Computed values

When antipolar orthorhombic (Pbca) ZrO2 with Y on 12.5% of the cation sites and F on 6.25% of the anion sites (stress-free, one quasi-random Zr28Y4O60F4 cell) is calculated with LDA (remark: not checked against measurements), the energy relative to the polar Pca21 phase is -9.8 meV per formula unit.
We ran r2SCAN on polar orthorhombic (Pca21) Hf0.5Zr0.5O2 with Sc on 6.25% of the cation sites and compensating vacancies on 1.56% of the O sites (film orientation (001), +1% biaxial strain, Hf15Zr15Sc2O63 simulation cell, one quasi-random structure) (remark: not checked against measurements) and found that its calculated band gap (counting any defect levels) is 3.94 eV.